- AlN(10-10), with one NH2 on each top Al and one H on each top N, band of the wag of NH2 bonded to Al (the lower in wavenumber of 2 such; 2 modes per cell) at the reacting site before the step N-H* + N-Hf(NH2)3* → (N)2Hf(NH2)2* + NH3 (earlier: HfCl4 binds at N-H and loses Cl as HCl, then NH3 replaces the grafted group's Cl with NH2, releasing HCl (three times)), 0.9 nm² cell: r²SCAN+rVV10 weight of the assigned motion in the band 30 %
- (110)-oriented germanium in which every top surface atom carries one H atom, etch step (*Ge)(*GeH)2Ge• + ClF3(g) → (*Ge)(*GeH)2GeF + ClF2(g) (the dangling bond taking F from ClF3), computational cell spanning 1.36 nm² in the surface plane: rev-vdW-DF2//r²SCAN+rVV10 (remark: r2SCAN+rVV10 missed its lab check on barriers; a structure isn't fully relaxed; no saddle was found; other bonds change too; semilocal DFT tends to lower or remove radicals' barriers) overall energy barrier (largest increase from any state to a subsequent one, including desorption) 1.90 eV